Calculated properties

cyclo[CH2CH2CH2CH2CH2]* on Mo(111) by detailed balance with unit sticking on r²SCAN+rVV10//rev-vdW-DF2 (remark: the same calculation in rev-vdW-DF2 missed its lab check on binding energies) → log10(k_des/s⁻¹) at 200 °C 8.8, log10(k_des/s⁻¹) at 300 °C 9.9, log10(k_des/s⁻¹) at 400 °C 10.7
CH3NCH2 adsorbed on Rh(111) by detailed balance with unit sticking on r²SCAN+rVV10//rev-vdW-DF2 (remark: the same calculation in rev-vdW-DF2 missed its lab check on binding energies; the slab's lower magnetic state isn't used) → log10(k_des/s⁻¹) at 200 °C -3.0, log10(k_des/s⁻¹) at 300 °C 0.6, log10(k_des/s⁻¹) at 400 °C 3.2
Al(CH3)F2 on the γ-TiAl(110) surface terminated by Al by detailed balance with unit sticking on optB88-vdW//rev-vdW-DF2 (remark: the same calculation in rev-vdW-DF2 missed its lab check on binding energies) → log10(k_des/s⁻¹) at 200 °C -2.5, log10(k_des/s⁻¹) at 300 °C 1.0, log10(k_des/s⁻¹) at 400 °C 3.3
adsorbed cyclo-CH2CH2CH2CH2CHCH on hexagonal MoSi2(10-11) with Si termination by detailed balance with unit sticking on optB88-vdW//rev-vdW-DF2 (remark: the same calculation in rev-vdW-DF2 missed its lab check on binding energies) → log10(k_des/s⁻¹) at 200 °C 3.9, log10(k_des/s⁻¹) at 300 °C 6.3, log10(k_des/s⁻¹) at 400 °C 8.0
AlH2(acac)* on Al–Ni-terminated NiAl(110), acac: acetylacetonate by detailed balance with unit sticking on rev-vdW-DF2 (remark: this method missed its lab check on binding energies) → log10(k_des/s⁻¹) at 200 °C -2.1, log10(k_des/s⁻¹) at 300 °C 1.4, log10(k_des/s⁻¹) at 400 °C 3.8
Al(CH3CH(CH2)CH3)2(CH3) adsorbed on Al-terminated Al3Ti(110) by detailed balance with unit sticking on rev-vdW-DF2 (remark: this method missed its lab check on binding energies; some starts fell apart, so it may be short-lived) → log10(k_des/s⁻¹) at 200 °C 8.8, log10(k_des/s⁻¹) at 300 °C 10.6, log10(k_des/s⁻¹) at 400 °C 11.8
HCl on the (0001) surface of ruthenium by detailed balance with unit sticking on r²SCAN+rVV10//rev-vdW-DF2 (remark: the same calculation in rev-vdW-DF2 missed its lab check on binding energies; some starts fell apart, so it may be short-lived) → log10(k_des/s⁻¹) at 200 °C 9.4, log10(k_des/s⁻¹) at 300 °C 10.1, log10(k_des/s⁻¹) at 400 °C 10.6
SiClF3 adsorbed on Si-terminated NiSi2(111) by detailed balance with unit sticking on r²SCAN+rVV10//rev-vdW-DF2 (remark: the same calculation in rev-vdW-DF2 missed its lab check on binding energies) → log10(k_des/s⁻¹) at 200 °C 13.1, log10(k_des/s⁻¹) at 300 °C 13.4, log10(k_des/s⁻¹) at 400 °C 13.6
ZnF2 adsorbed on W(110) by detailed balance with unit sticking on optB88-vdW//rev-vdW-DF2 (remark: the same calculation in rev-vdW-DF2 missed its lab check on binding energies; an adsorbate has partly split; some starts fell apart, so it may be short-lived) → log10(k_des/s⁻¹) at 200 °C -13.8, log10(k_des/s⁻¹) at 300 °C -8.9, log10(k_des/s⁻¹) at 400 °C -5.4
cyclo[CH2CH2CH2CH2CH2CH2CHCH] adsorbed on Ir(111) by detailed balance with unit sticking on rev-vdW-DF2 (remark: this method missed its lab check on binding energies) → log10(k_des/s⁻¹) at 200 °C 0.9, log10(k_des/s⁻¹) at 300 °C 3.8, log10(k_des/s⁻¹) at 400 °C 5.9
atomic I adsorbed on Mo/N-terminated β-Mo2N(001) by detailed balance with unit sticking on r²SCAN+rVV10//rev-vdW-DF2 (remark: the same calculation in rev-vdW-DF2 missed its lab check on binding energies) → log10(k_des/s⁻¹) at 200 °C -28.0, log10(k_des/s⁻¹) at 300 °C -20.7, log10(k_des/s⁻¹) at 400 °C -15.5
Si2H6(ads) on PtSi(011) (b < a < c setting) with outermost Si layer by detailed balance with unit sticking on r²SCAN+rVV10//rev-vdW-DF2 (remark: the same calculation in rev-vdW-DF2 missed its lab check on binding energies) → log10(k_des/s⁻¹) at 200 °C 11.4, log10(k_des/s⁻¹) at 300 °C 11.9, log10(k_des/s⁻¹) at 400 °C 12.2